Calculated properties

With r²SCAN+rVV10, we obtain for Ba<sub>6</sub>P<sub>2</sub>NF<sub>3</sub> (C2/m, no. 12) a volume of 28 Å³/atom.

Calculations on KTlTcF<sub>6</sub> (P-31c, no. 163) with r²SCAN yield a volume of 19 Å³/atom.